{"formula": "α-quartz SiO2(0001) surface with 9.7 geminal OH groups per nm²", "case": "etch step (*O)2SiF2 + NH3(g) → (*O)SiF2(NH2) + *OH (NH3 breaking the Si-O back bond), cell area 1.44 nm²", "xc": "transition-state theory on r2SCAN+rVV10", "remark": "this method missed its lab check on barriers; a higher saddle may lie on the way", "log10 of the rate of passage through the TS in s⁻¹ per free site from the gas-phase reactant at 1 Torr and 250 °C": -8.0, "log10 of the rate of passage through the TS in s⁻¹ per free site from the gas-phase reactant at 1 Torr and 600 °C": -4.2, "log₁₀[k(25 °C)/s⁻¹] for reaction from the adsorbed complex": -17.2, "log₁₀[k(250 °C)/s⁻¹] for reaction from the adsorbed complex": -5.2, "log₁₀[k(600 °C)/s⁻¹] for reaction from the adsorbed complex": 1.2}